DFT results

LaTiN2 [P4/mmm]
functional: PBEsol
basal-plane ρλ: 27.18 10⁻¹⁶ Ω m²
c-axis resistivity–mean free path product: 12.38 10⁻¹⁶ Ω m²

infinite-layer SrCuO2 [P4/mmm]
functional: PBEsol
basal-plane ρλ: 13.46 10⁻¹⁶ Ω m²
c-axis resistivity–mean free path product: 2000 10⁻¹⁶ Ω m²

Al2LaInSi [I4mm]
functional: PBEsol
basal-plane ρλ: 17.59 10⁻¹⁶ Ω m²
c-axis resistivity–mean free path product: 12.95 10⁻¹⁶ Ω m²
VRH Poisson's ratio: 0.391

ScIrPtSn [I-4m2]
functional: r2SCAN
basal-plane ρλ: 78.81 10⁻¹⁶ Ω m²
c-axis resistivity–mean free path product: 37.25 10⁻¹⁶ Ω m²

TiNb2CN2 [I4/mmm]
functional: PBEsol
basal-plane ρλ: 5.323 10⁻¹⁶ Ω m²
c-axis resistivity–mean free path product: 26.77 10⁻¹⁶ Ω m²
VRH Poisson's ratio: 0.264
aggregate compressional wave velocity V_P: 8.412 km/s
polycrystalline shear wave velocity: 4.764 km/s
Debye temperature (elastic): 722.9 K

HfAgGa [P-6m2], constrained to the HfAgSi lattice
functional: PBEsol
basal-plane ρλ: 15.59 10⁻¹⁶ Ω m²
c-axis resistivity–mean free path product: 9.429 10⁻¹⁶ Ω m²

Cu3Ir [I4/mmm]
functional: r2SCAN
basal-plane ρλ: 11.94 10⁻¹⁶ Ω m²
c-axis resistivity–mean free path product: 23.66 10⁻¹⁶ Ω m²

In [I4/mmm]
functional: LDA
basal-plane ρλ: 7.744 10⁻¹⁶ Ω m²
c-axis resistivity–mean free path product: 7.279 10⁻¹⁶ Ω m²

HfTaNbRu3 [P4mm]
functional: PBEsol
basal-plane ρλ: 10.76 10⁻¹⁶ Ω m²
c-axis resistivity–mean free path product: 8.500 10⁻¹⁶ Ω m²
VRH Poisson's ratio: 0.350
aggregate compressional wave velocity V_P: 5.130 km/s
polycrystalline shear wave velocity: 2.462 km/s
Debye temperature (elastic): 328.2 K

HfAuZn [P-6m2]
functional: r2SCAN
basal-plane ρλ: 16.80 10⁻¹⁶ Ω m²
c-axis resistivity–mean free path product: 5.201 10⁻¹⁶ Ω m²

CaRuSn [P4/nmm]
functional: PBEsol
basal-plane ρλ: 29.91 10⁻¹⁶ Ω m²
c-axis resistivity–mean free path product: 104.4 10⁻¹⁶ Ω m²
VRH Poisson's ratio: 0.283
aggregate compressional wave velocity V_P: 4.005 km/s
polycrystalline shear wave velocity: 2.204 km/s
Debye temperature (elastic): 256.7 K

In2SbTe [P4/mmm]
functional: PBEsol
basal-plane ρλ: 13.91 10⁻¹⁶ Ω m²
c-axis resistivity–mean free path product: 17.29 10⁻¹⁶ Ω m²